{"formula": "WMoIrRh", "sg": "Pmmm, #47", "case": "neutral W-site vacancy, supercell size: 32 atoms, reference: pure elements", "xc": "DFT (PBEsol)", "defect formation energy [eV]": 3.29}
{"formula": "Sr2CaAg6", "case": "(10-10) film, about 7 Å thick ({11-20} on the underlying hexagonal axes), with Cu for the outermost Ag", "xc": "DFT (PBEsol)", "remark": "doubtful", "density of states within about 0.2 eV of the Fermi level [states/eV per atom]": 0.346}
{"formula": "orthorhombic platinum silicide", "case": "Ag at the Si position, substituted fraction x = 1/16", "xc": "rev-vdW-DF2", "density of states within about 0.4 eV of the Fermi level [states/eV per atom]": 0.223}
{"formula": "TaIr5(010) surface", "sg": "Cmmm, #65", "case": "slab thickness = 17.4 Å", "xc": "DFT (r2SCAN)", "density of states within about 0.2 eV of the Fermi level [states/eV per atom]": 0.769}
{"formula": "TiMo5Pt2", "sg": "P-4m2, #115", "xc": "hybrid DFT (HSE06)", "density of states within about 0.4 eV of the Fermi level [states/eV per atom]": 0.755}
{"formula": "ZnGaNO(010) surface", "sg": "Pmc2_1, #26", "case": "slab thickness = 5.6 Å", "xc": "DFT (r2SCAN)", "electron affinity [eV]": 4.18}
{"formula": "Cd4Zn4Se7Te", "sg": "Pm", "case": "Al substituting for Zn (site 4 of 4), 1 in 8", "xc": "hybrid DFT (HSE06)", "theoretical widest gap near the Fermi level [eV]": 1.292, "theoretical gap between filled and empty levels [eV]": 0.000}
{"formula": "Al5N4As", "sg": "Cm", "case": "neutral Al vacancy (next to 4 N), 30-atom cell", "xc": "r2SCAN+SOC", "density of states within about 0.4 eV of the Fermi level [states/eV per atom]": 0.174}
{"formula": "Mg3Cu8Zn", "sg": "Cm, #8", "xc": "rMS-RPBEl", "density of states within about 0.4 eV of the Fermi level [states/eV per atom]": 0.368}
{"formula": "Au13Cu3", "sg": "Amm2", "case": "neutral Cu vacancy (next to 10 Au and 2 Cu), 32-atom cell, Cu-rich", "xc": "vdW-DF3-opt2", "remark": "doubtful: it includes the strain energy of another functional's geometry", "defect formation energy [eV]": 0.63}
{"formula": "Sc3SiTe2", "sg": "C2/m", "case": "Se substituting for Te (site 2 of 3), 1 in 12", "xc": "DFT (r2SCAN)", "density of states within about 0.4 eV of the Fermi level [states/eV per atom]": 0.402}
{"formula": "EuIrSn2(001) surface", "sg": "Cmcm, #63", "case": "slab thickness = 3.7 Å", "xc": "hybrid DFT (HSE06)", "remark": "doubtful: it includes the strain energy of another functional's geometry", "surface energy [J/m2]": 1.06}
{"formula": "Sr2PdCu3Sn4", "sg": "C222, #21", "case": "Ca at the Sr position, substituted fraction x = 1/6", "xc": "vdW-DF2", "remark": "doubtful: it includes the strain energy of another functional's geometry", "substitution energy [eV]": 0.45}
{"formula": "InGaTe3", "sg": "Cc", "case": "(010) surface, 19.2 Å film", "xc": "HSE12s", "theoretical band gap [eV]": 1.62}
{"formula": "ZrTiMo2Si4", "sg": "Pmm2, #25", "case": "neutral Si-site vacancy (next to 3 Mo, 6 Si, 2 Ti and 1 Zr), simulation box of 32 atoms", "xc": "DFT (r2SCAN)", "density of states within about 0.4 eV of the Fermi level [states/eV per atom]": 0.678}
{"formula": "SiGe", "sg": "Amm2", "case": "neutral Ge interstitial, under +1.5% of biaxial strain in the (10-10) plane, 32-atom cell", "xc": "hybrid DFT (HSE06)", "theoretical gap between filled and empty levels [eV]": 0.161}
{"formula": "Sc15RuN16", "sg": "Im-3m", "xc": "DFT (r2SCAN)", "lattice constant a [Å]": 8.948}
{"formula": "Nb2RhCo2", "sg": "P4/mbm, #127", "xc": "hybrid DFT (HSE06)", "density of states within about 0.2 eV of the Fermi level [states/eV per atom]": 0.498}
{"formula": "y-YDS", "case": "Ga at the Si position (site 1 of 2), substituted fraction x = 1/8", "xc": "hybrid DFT (HSE06)", "theoretical widest gap near the Fermi level [eV]": 5.119, "theoretical gap between filled and empty levels [eV]": 1.571, "net spin moment of the cell [μB]": 1, "largest spin moment on one atom [μB]": 0.448}
{"formula": "Hf3N2(10-11) surface", "sg": "R-3c, #167", "case": "slab thickness = 6.8 Å", "xc": "MS-PBEl", "density of states within about 0.2 eV of the Fermi level [states/eV per atom]": 0.578}
{"formula": "CaPd2Sn", "sg": "Pmmn", "case": "(100) surface, 11.4 Å film", "xc": "r2SCAN+D3(BJ)", "surface energy [J/m2]": 1.22}
{"formula": "GaAl2AsSb2(010) surface", "sg": "Cm, #8", "case": "slab thickness = 8.5 Å", "xc": "DFT (PBEsol)", "surface energy [J/m2]": 0.63}
{"formula": "V4CuTe8(001) surface", "sg": "F-43m, #216", "case": "slab thickness = 10.7 Å", "xc": "DFT (r2SCAN)", "net moment [μB/atom]": 0.47}
{"formula": "Rh3Sn", "sg": "I4/mmm", "case": "(100) surface, 4.0 Å film", "xc": "PBEsol+DMFT", "largest lasting moment of a d shell in the paramagnet [μB]": 0.273, "largest instantaneous moment of a d shell [μB]": 1.301, "mass enhancement of the quasiparticles": 1.342}